{"formula": "Pt2InGa", "sg": "Pmmn", "xc": "DFT-r2SCAN", "magnetic moment [μB/atom]": 0.00}
{"formula": "Ga3Al5O12", "sg": "R3c", "case": "(10-11) surface plane", "xc": "DFT-r2SCAN", "surface energy [J m⁻²]": 1.78}
{"formula": "Gd4NiGe3O13", "sg": "P63", "xc": "DFT-HSE06", "calculated smallest direct gap [eV]": 4.97}
{"formula": "NaY2OF5", "sg": "I-4m2", "case": "(103) surface plane", "xc": "DFT-r2SCAN", "surface energy [J m⁻²]": 0.65}
{"formula": "LiMg4AlV4O10", "sg": "P-1", "xc": "r2SCAN+U", "rigidity modulus [GPa]": 119, "elastic modulus (E) [GPa]": 289}
{"formula": "MgAs2", "sg": "I4122", "xc": "DFT-HSE06", "hole Fermi surface complexity factor (HSE06)": 1.0, "smallest principal hole effective mass (HSE06) [m0]": 0.23, "HSE06-calculated hole mass m_h along the highest-mass direction [m0]": 0.69, "HSE06 minimum direct VB1–VB2 splitting near the VBM [eV]": 0.51, "assured hole complexity factor calculated with the HSE06 hybrid functional": 1.0, "assured HSE06 hole DOS effective mass [m0]": 0.42}
{"formula": "CoTe3", "sg": "R-3", "case": "(10-11) surface plane, slab: large", "xc": "BEEF-vdW, on RPBE's structures", "BEEF-vdW hydrogen adsorption energy E_ads [eV]": 0.31, "BEEF-vdW sulfur adsorption energy E_ads [eV]": -0.03, "ΔE_H* − ΔE_S* from BEEF-vdW [eV]": 0.34}
{"formula": "Li2In5As3Te4", "sg": "I-4m2", "xc": "r2SCAN+rVV10", "atomic volume [Å³ per atom]": 30.5}
{"formula": "TlNi2GeO3(AsO4)", "sg": "R-3", "xc": "r2SCAN+U", "D_calc [g/cc]": 6.17, "decomposition energy ΔE_d (compound minus competing phases) [meV atom⁻¹]": 21}
{"formula": "KLi2AgP2O7", "sg": "C2/c", "xc": "r2SCAN+rVV10", "magnetic moment [μB/atom]": 0.00}
{"formula": "CaGeN2", "sg": "Pca21", "xc": "DFT-HSE06", "calculated band gap E_g [eV]": 3.89}
{"formula": "Yb5PtSe4", "sg": "I4/m", "xc": "r2SCAN+rVV10", "calculated band gap E_g [eV]": 0.23}